Simulation summary

- trigonal platinum disulfide (0001)/tetragonal BaAu2O4(100) heterostructure: r²SCAN+rVV10 with HSE06 band edges Ev(PtS2) - Ev(BaAu2O4) 1.45 eV, Ec(PtS2) - Ec(BaAu2O4) -0.35 eV
- tetragonal Sm2O2Te(101)/tetragonal yttrium phosphate (100) heterostructure: r²SCAN+rVV10 with HSE06 band edges (remark: 4f levels left out) Ev(Sm2O2Te) - Ev(YPO4) 3.94 eV, Ec(Sm2O2Te) - Ec(YPO4) -1.90 eV
- tetragonal zirconia(100)/trigonal neodymium oxysulfide (0001) heterostructure: r²SCAN+rVV10 with HSE06 band edges (remark: 4f levels left out) Ev(ZrO2) - Ev(Nd2O2S) -1.31 eV, Ec(ZrO2) - Ec(Nd2O2S) 0.49 eV
- hexagonal beryllium oxide (10-10)/orthorhombic germanium monosulfide (100) heterostructure: r²SCAN+rVV10 with HSE06 band edges Ev(BeO) - Ev(GeS) -3.88 eV, Ec(BeO) - Ec(GeS) 4.03 eV
- tetragonal bismuth oxyiodide (001)/cubic gallium phosphide (110) heterostructure: r²SCAN+rVV10 with HSE06 band edges Ev(BiOI) - Ev(GaP) -1.16 eV
- monoclinic zirconium trisulfide (001)/orthorhombic disilicon dinitride oxide (110) heterostructure: r²SCAN+rVV10 with HSE06 band edges Ev(ZrS3) - Ev(Si2N2O) -0.13 eV, Ec(ZrS3) - Ec(Si2N2O) -4.81 eV
- tetragonal silver hexafluorotantalate (001)/cubic xenon(100) heterostructure: r²SCAN+rVV10 with HSE06 band edges Ev(AgTaF6) - Ev(Xe) 0.89 eV, Ec(AgTaF6) - Ec(Xe) -0.89 eV
- tetragonal palladium sulfide (110)/orthorhombic indium(I) bromide (110) heterostructure: r²SCAN+rVV10 with HSE06 band edges Ev(PdS) - Ev(InBr) -0.90 eV, Ec(PdS) - Ec(InBr) -1.32 eV
- titanium dioxide (100) (P42/mnm)/trigonal calcium magnesium nitride (0001) heterostructure: r²SCAN+rVV10 with HSE06 band edges Ev(TiO2) - Ev(CaMg2N2) -2.75 eV, Ec(TiO2) - Ec(CaMg2N2) -2.68 eV
- cubic aluminum phosphide (110)/tetragonal copper indium sulfide (110) heterostructure, lattice match 2: r²SCAN+rVV10 with dielectric-dependent hybrid r²SCAN band edges (remark: this method missed its lab check) Ev(AlP) - Ev(CuInS2) -0.70 eV, Ec(AlP) - Ec(CuInS2) 0.69 eV
- rhombohedral tellurium trioxide (01-12)/rhombohedral gallium germanium telluride (0001) heterostructure: r²SCAN+rVV10 with HSE06 band edges Ev(TeO3) - Ev(GaGeTe) -2.77 eV, Ec(TeO3) - Ec(GaGeTe) -0.42 eV
- Pnma GdAlO3(110) on R-3m B6O(10-11): r²SCAN+rVV10 with HSE06 band edges (remark: 4f levels left out) Ev(GdAlO3) - Ev(B6O) -2.28 eV, Ec(GdAlO3) - Ec(B6O) 1.75 eV
- cubic silver bromide (100)/rhombohedral Ba3As2O8(0001) heterostructure: r²SCAN+rVV10 with HSE06 band edges Ev(AgBr) - Ev(Ba3As2O8) 1.86 eV, Ec(AgBr) - Ec(Ba3As2O8) -2.47 eV
- tetragonal BaHfN2(001)/cubic ThNiSn(100) heterostructure: r²SCAN+rVV10 with HSE06 band edges Ev(BaHfN2) - Ev(ThNiSn) -0.95 eV, Ec(BaHfN2) - Ec(ThNiSn) 0.96 eV
- Immm Sr2PdO3(001) on P4/nmm PbClF(001): r²SCAN+rVV10 with HSE06 band edges Ev(Sr2PdO3) - Ev(PbClF) 3.47 eV
- cubic iridium triphosphide (110)/tetragonal copper indium sulfide (110) heterostructure: r²SCAN+rVV10 with HSE06 band edges Ev(IrP3) - Ev(CuInS2) 1.17 eV, Ec(IrP3) - Ec(CuInS2) 0.68 eV